Computed values

crystal	space group	system	method	remark	result	lab value
monoclinic Mo3S2Se3Te	Cm, #8	two-dimensional crystal, 2 ML	rev-vdW-DF2	-	average electron effective mass 0.55 m_e	-
monoclinic SnGeSSe3	Cm, #8	two-dimensional crystal, 2 ML	r2SCAN+D3(BJ)	doubtful	EA 5.51 eV	-
YAG (YAG)	Ia-3d, #230	-	HSE06 hybrid DFT	-	lattice parameter a 11.99 Å	a = 12.01 Å
rhombohedral LaAlO3	R-3c	Sn substituting for Al, 1 in 8	r2SCAN meta-GGA	doubtful	substitution energy 7.63 eV	-
tetragonal Ti2WAgAl8	P4mm, #99	point defect Cd_Al (next to 8 Al and 4 W), 1 out of 16	PET-OMat-S (machine-learned potential)	-	substitution energy 0.84 eV	-
LaYRu2Si2	P4mm	-	r2SCAN meta-GGA	-	density of states N(E) averaged over approximately E_F ± 0.4 eV 0.612 states/eV per atom	-
tetragonal Ca4PbTe5	I4/mmm, #139	-	vdW-DF2	-	orientationally averaged effective hole mass (harmonic average) 0.181 m_e	-
hcp ruthenium	-	point defect Ag_Ru, x_Ag = 6.25%	r2SCAN meta-GGA	-	density of states N(E) averaged over approximately E_F ± 0.4 eV 0.903 states/eV per atom	-